{"formula": "V5Se4", "sg": "I4/m, #87", "case": "Pb_{V} defect (7-fold site), 1/15 substitution", "xc": "HSE06", "mean density of states in a window of roughly ±0.4 eV centred on EF [states/eV per atom]": 0.382}
{"formula": "SnNi4Sr2Sb3", "sg": "P-4m2, #115", "xc": "N12", "mean density of states in a window of roughly ±0.4 eV centred on EF [states/eV per atom]": 0.593}
{"formula": "MoNb3N4", "sg": "P-6m2, #187", "case": "Mo_{Nb} (q = 0) defect (site 2 of 2), 32-atom supercell", "xc": "AM05", "mean density of states in a window of roughly ±0.4 eV centred on EF [states/eV per atom]": 0.390}
{"formula": "Sn3CdTe4", "sg": "P4/mmm, #123", "case": "Cu_{Sn} defect (site 1 of 2), 1/12 substitution", "xc": "HSE06", "mean density of states in a window of roughly ±0.4 eV centred on EF [states/eV per atom]": 0.225}
{"formula": "Ag12CuZn2", "sg": "Immm, #71", "xc": "PBEsol", "mean density of states in a window of roughly ±0.4 eV centred on EF [states/eV per atom]": 0.277, "maximum phonon frequency at Γ (simulation cell) [cm^-1]": 178.1, "energy relative to the composition-weighted average of CuAg4 and ZnAg4 in their Immm forms [meV per atom]": -3.149}
{"formula": "PtPd5Ag4", "sg": "P4/mmm", "xc": "r2SCAN", "mean density of states in a window of roughly ±0.4 eV centred on EF [states/eV per atom]": 0.761}
{"formula": "ZrSc2O", "sg": "Cmmm, #65", "case": "Vac_{O} (q = 0) defect, 36-atom supercell", "xc": "r2SCAN+rVV10", "mean density of states in a window of roughly ±0.4 eV centred on EF [states/eV per atom]": 0.859}
{"formula": "AgCr4MnSe8", "sg": "I-4m2", "case": "Sb substituting for Se (next to 3 Cr and 1 Mn), 1 in 16", "xc": "WC", "mean density of states in a window of roughly ±0.4 eV centred on EF [states/eV per atom]": 0.290, "degree of spin polarisation around EF [%]": 69.12, "net spin magnetisation per cell [μB]": 31.01, "largest single-site spin moment (m_max) [μB]": 4.391}
{"formula": "Rh3Ca2P", "sg": "R-3m, #166", "xc": "vdW-DF-C09", "mean density of states in a window of roughly ±0.4 eV centred on EF [states/eV per atom]": 0.512}
{"formula": "Zr5Sc3N8", "sg": "R-3m, #166", "xc": "HSE06", "mean density of states in a window of roughly ±0.4 eV centred on EF [states/eV per atom]": 0.227}
{"formula": "hP12-WB2", "sg": "P6_3/mmc, #194", "case": "Al_{B} defect (site 2 of 3), 1/32 substitution", "xc": "PBEsol", "mean density of states in a window of roughly ±0.4 eV centred on EF [states/eV per atom]": 0.276}
{"formula": "Rh5LaSrAs2", "sg": "P4/mmm, #123", "case": "Gd_{La} defect, 1/4 substitution", "xc": "WC", "mean density of states in a window of roughly ±0.4 eV centred on EF [states/eV per atom]": 0.523, "degree of spin polarisation around EF [%]": 0.58, "net spin magnetisation per cell [μB]": 7.032, "largest single-site spin moment (m_max) [μB]": 6.940}